DFT results

B2GP-PLYP-D3(BJ)//ωB97X-D3(BJ) predicts that the WCl3(NH2) + Cl⁻ channel of DEA to gaseous WCl4(NH2) (remark: not checked against measurements) has a reaction threshold energy from thermochemistry at 0 K of -0.04 eV. r2SCAN with HSE06 band edges gives the point defect Sc_Ga in ZnInGaO4 [R3m] (dopant-favourable growth limit, (Δμ_Sc, Δμ_Ga) = (-8.01, -3.76) eV with respect to the elements) (remark: not checked against measurements) an E_f(q = 0, EF = E_VBM) of 0.37 eV and a defect formation enthalpy with the Fermi energy at midgap of 0.37 eV. r2SCAN-D4//ωB97X-D3(BJ) predicts that the prereaction complex for HfI4(g) + Si(OSiH3)3(g) → HfI3(g) + SiI(OSiH3)3(g) (doublet; second reactant: a molecular model of an E′ centre, which is a threefold Si with an unpaired electron; surface modeled: silica) (remark: not checked against measurements; strong spin-orbit coupling is left out) has a H(298 K) − ΣH(free reactants, 298 K) of -62.4 kJ/mol. r2SCAN ΔSCF predicts that an In atom (neighbours O at 2.12, 2.12, 2.14, 2.16, 2.29 and 2.36 Å; nearest metal Ga at 3.05 Å; 3.98 Å from the defect) at an O vacancy (charge +2; the missing O was bonded to 2 In and 2 Ga; nearest metals In at 2.2 Å, Ga at 2.4 Å, In at 2.5 Å, Ga at 2.6 Å and Ga at 3.4 Å) in amorphous oxide of In and Ga in the atomic ratio 3:1 (remark: not checked against measurements; a learned potential made the glass; includes a lasting rearrangement of the glass; without the cell's charged background, about 0.2 eV higher per unit of positive charge) has an indium 3d core-level binding energy minus its mean value in the film without defects of -0.08 eV. ωB97M-V//PBE0-D3(BJ) predicts that the gas-phase reaction NbMe5 + H2O → NbMe4(OH) + CH4 (remark: not checked against measurements) has a 298 K reaction enthalpy of -161.5 kJ/mol, a G(products) − G(reactants) at 298 K and 1 bar of -161 kJ/mol, a G(products) − G(reactants) at 500 K and 1 bar of -159 kJ/mol and a G(products) − G(reactants) at 700 K and 1 bar of -158 kJ/mol. r2SCAN+rVV10//rev-vdW-DF2 predicts that the reaction CH2CHCHCHCHCH* → CH2CHCHCCHCH* + H* on Cu(111) (remark: not checked against measurements) has a reaction energy at infinite separation of the adsorbed species of 0.35 eV. HSE06 on r2SCAN+rVV10 geometries predicts that a 0°-aligned ZrS2-on-GaSe heterobilayer with AbbA-BcA stacking order (bottom-up stacking notation, uppercase anions, strained into a commensurate 1×1 cell) (remark: not checked against measurements) has a calculated energy band gap of 1.25 eV. r2SCAN gives a vacancy of Si next to interstitial H in α-quartz SiO2 [P3221] (charge -1, C1 symmetry, local vibrational mode: the highest of 3, mainly a stretch of O-H) (remark: may depend on the cell's size and k-points; rough, as the stretch pulls hard on its neighbours) a harmonic vibrational wavenumber of 2103 cm⁻¹, a harmonic frequency with the defect's H replaced by D of 1598 cm⁻¹ and an ω_harm (¹⁶O→¹⁸O, one O at 1.06 Å from defect H) of 2090 cm⁻¹. r2SCAN+rVV10 predicts that the reaction Ti-O + HF → Ti-F + H-O of one molecule with one Ti-O bond in TiO2 (amorphous) (for one 1.88 Å Ti–O bond chosen for its low-energy transition state, attacked Ti coordinated by 6 O, leaving O by 3 Ti, Ti–O–Ti angles 94° and 131° to that bond) (remark: a learned potential made the glass; the attacked bond doesn't fully break; a higher saddle may lie on the way) has a zero-point energy correction to the transition-state energy relative to the free gas and the empty glass of 0.01 eV. PBEsol gives the (11-20) 180° domain wall in wurtzite MgS (armchair inversion domain boundary) (remark: not checked against measurements) a domain wall energy of 94.4 mJ/m², an Ea for one-step motion of the whole domain wall, per unit area of 94.4 mJ/m² and a polarisation difference between the two domains separated by the wall of 108.2 μC cm⁻². r2SCAN + Boltzmann transport with electron-phonon scattering gives antifluorite Ir2P (remark: this method missed its lab check on Hall coefficients for a constant mean free path; the lattice has imaginary phonons at 295 K in one or more functionals) an ordinary low-field Hall coefficient RH at 295 K (negative for electrons) of 1.94 ×10⁻¹⁰ m³/C and a Hall mobility limited by electron-phonon scattering at T = 295 K of 51 cm²/Vs. r2SCAN+rVV10 gives the reaction O-H* + HfCl4 → O-HfCl3* + HCl at a full inhibitor layer of HCOOH (bound by HCOOH + OH* → CHO2* + H2O; 6.7 per nm²), less one molecule per cell, on a-HfO2 with an OH site density of 6.7 sites/nm² (simulation cell cross-section 1.19 nm²) (remark: not checked against measurements; from a constrained structure, not a true saddle; one patch of a glass that a learned potential made) an energy of the transition state with respect to the separated reactants of 0.91 eV, an ETS − EIS, with the adsorbed state as initial state (IS) of 2.24 eV and an increase in TS energy caused by the inhibitor, relative to the uninhibited surface, each at its best site of 2.55 eV. HSE06-D3(BJ)//r2SCAN+rVV10 with a CCSD(T) cluster correction gives the etch step (*Si)(*SiH)2SiF + H2O(g) → (*Si)(*SiH)SiF(OH) + *SiH2 (H2O breaking the Si-Si chain bond) on Si(110):H (1 H per top Si) (supercell cross-section 1.25 nm²) (remark: not checked against measurements) an adsorption energy ΔE_ads of the unreacted species (more negative = more strongly bound) of -0.19 eV and a ΔE_rxn from isolated reactants to product of 0.03 eV. RPBE//r2SCAN+rVV10 predicts that the etch step *PtBr + *Br → PtBr2(g) (the Pt is an adatom, and takes Br from the terrace) on (111) surface of platinum carrying 3.7 Br per nm² on the terrace (1.07 nm^2 surface supercell) (remark: not checked against measurements; its electronic state is in doubt; other bonds change too; the open-shell product is less sure) has an overall reaction energy to the desorbed products of 1.27 eV, an energy of the desorbed gaseous product relative to its adsorbed state of 1.67 eV and a desorption energy of the gaseous product from its lowest adsorbed form found of 1.71 eV. r2SCAN on HSE06 geometries predicts that the point defect N_i in HfZrO4 [Pc] (ferroelectric orthorhombic phase with alternating (001) planes of Hf and Zr, q = +2, S = 1/2, near-C1 symmetry) has a total hafnium spin population of 0.03 electrons, a total nitrogen spin population of 0.56 electrons, a total oxygen spin population of 0.41 electrons and a total zirconium spin population of 0.00 electrons. ωB97M-V//ωB97X-D3(BJ) predicts that the gas-phase dissociative ionization e⁻ + InF3(thf) → InF3 + THF⁺ + 2 e⁻ (thf: tetrahydrofuran) (remark: not checked against measurements) has a reaction threshold energy from thermochemistry at 0 K of 10.56 eV. ωB97M-V//ωB97X-D3(BJ) gives gaseous HfCl2(OH) (name: dichloro(hydroxo)hafnium) (remark: not checked against measurements) a first vertical ionization energy of 7.58 eV, an adiabatic IE of 7.33 eV, a VEA of 0.93 eV, an adiabatic electron affinity EA_ad of 1.05 eV and a negative-ion vertical detachment energy of 1.35 eV. HSE06 on r2SCAN+rVV10 geometries predicts that layered hexagonal (held flat) Al0.67Sc0.33N with Y on 8.33% of the cation sites (stress-free, one quasi-random Al28Sc16Y4N48 cell) (remark: not checked against measurements) has a valence band offset relative to the wurtzite phase (anion-aligned) of 1.23 eV and a CBO with respect to the wurtzite phase (anion-aligned, positive if higher than in wurtzite) of -0.75 eV. r2SCAN+rVV10 predicts that the reaction Zn(CH3)* + F* + Al(CH3)3(g) → Zn(CH3)2* + AlF(CH3)2(g) at the added Zn atom (originally bonded to 5 F) on ZnF2(110) with a single ZnF2 unit added (1.65 nm^2 surface supercell) (remark: not checked against measurements; a state may be metastable) has an energy change on ligand uptake of -0.30 eV. rev-vdW-DF2 on r2SCAN+rVV10 geometries gives 1H-WSe2 monolayer, free-standing, with one top-side Se point vacancy and one Ta atom (remark: not checked against measurements; from below, a trap on the path costs more to leave; assumes that the spin changes freely) a penetration barrier from above, relative to the landing site of 4.68 eV and a ΔE‡ for upward passage through the sheet, relative to the landing site on the lower face of 0.01 eV. r2SCAN with HSE06 band edges + a polaron self-interaction correction gives the point defect Y_Ti in tetragonal BaTiO3 (remark: the perfect host is probably unstable at 0 K; this method missed its lab check on levels) a zero-phonon line (ZPL) for electron capture at q = 0 of 2.95 eV, a relaxation energy E_rel (electron capture, initial charge 0) of 0.84 eV, a mean phonon energy Eph for capture of an electron by the 0 charge state of 58 meV, a lower bound to the Huang-Rhys S factor for electron capture at a centre in charge state 0 of 14.5, a classical barrier height Eb for radiationless electron capture at defect charge 0 of 1.33 eV and a 300 K emission peak width (FWHM) for capture of a CBM electron by the 0 charge state of 0.58 eV. r2SCAN gives Cu solute atom in the Σ9 (114)/[1-10] symmetric tilt GB of face-centred cubic Rh (1 solute atom per 1.23 nm²) (remark: this method missed its lab check) a segregation energy at the most stable site, relative to a substitutional site in bulk Rh (negative = favorable segregation) of -0.25 eV. RPBE-D3//r2SCAN+rVV10 predicts that MeOH adsorbed on a free sheet of graphene (molecularly adsorbed at 0.77 per nm²) has an electronic adsorption energy ΔE_ads, exothermic negative of -0.23 eV. HSE06 predicts that the point defect W_Mg in rutile MgF2 has a 300 K emission peak width (FWHM) for capture of a CBM electron by the +2 charge state of 0.87 eV.